Within HSE06 on r2SCAN geometries, interstitial B at the perfect screw dislocation in cubic Si (Fd-3m) (Burgers vector 1/2⟨110⟩, line along ⟨110⟩, core structure: glide set, reconstructed with a double period, one defect per 15.4 Å of line) (remark: the same calculation in r2SCAN missed its lab check) is found to have a dislocation binding energy for a Fermi level 0.22 eV above the valence band maximum, positive if attractive of 1.65 eV and a dislocation binding energy for a Fermi level 0.95 eV above the valence band maximum, positive if attractive of 2.82 eV.